B33 ZrNi (Cmcm, no. 63), -0.8% isotropic strain within the (001) plane / DFT-r2SCAN / maximum first-shell Ni–neighbour separation r_max 2.763 Å / strain perpendicular to the (001) plane 0.894 %
ordered Sn0.4Ge0.6Te (C2/m, no. 12) / HSE06@PBE / computed band gap 0.43 eV
B2 ruthenium aluminide (Pm-3m, no. 221), biaxially strained by +1.5% in the (111) plane, cell otherwise fixed / WC+SOC / DOS within ~0.2 eV of EF 0.803 states/eV per atom / average vF 5.395 10⁵ m/s
TiNb3Li4 (Im-3m, no. 229), -2% isotropic strain within the (111) plane / MACE-MPA-0 (machine-learned potential) / elastic strain energy 5.760 meV atom⁻¹ / mean in-plane stress (negative in compression) -3.170 GPa
Fe2PtNi2 (I4mm, no. 107) / DFT-PBEsol / largest atomic spin magnetic moment 2.669 μ_B
Y2AuP3 (P-6m2, no. 187) / DFT-PBEsol / ΔEf -0.82 eV/atom
FeNiO2 (Fd-3m) / DFT-r2SCAN (remark: not the ground state) / DOS within ~0.4 eV of EF 0.610 states/eV per atom / spin polarization ratio near the Fermi energy -99.90 % / largest atomic spin magnetic moment 3.703 μ_B
FeTaO2Te2 (P2/m, no. 10) / DFT-PBEsol / DOS within ~0.4 eV of EF 0.627 states/eV per atom / largest atomic spin magnetic moment 2.767 μ_B
Sr2MnSi3 (Pnnm, no. 58) / DFT-PBE / ΔEf -0.26 eV/atom
MnRh2Cu2 (P4/mmm, no. 123) / DFT-PBE / magnetic moment 0.00 μB per atom
ordered Na0.75Rb0.25F (Pm-3m, no. 221) / SevenNet-0 (machine-learned potential) / ΔEf -2.56 eV/atom
ordered Sc0.5Al0.5N (Pna21, no. 33) / MACE-MPA-0 (machine-learned potential) / ΔEf -1.54 eV/atom